## triclinic ordered In0.625Ga0.375As0.5Sb0.5 in #1, point defect V(Sb)^× (site 4 of 4), 32-atom simulation cell, with respect to the elemental phases
LAK results
remark: doubtful: it includes the strain energy of another functional's geometry
formation enthalpy: 1.73 eV

## trigonal PtHfTe4 in #164, point defect V(Te)^× (next to 3 Hf), 24-atom simulation cell, with respect to the elemental phases
rev-vdW-DF2 results
remark: doubtful: it includes the strain energy of another functional's geometry
formation enthalpy: 3.46 eV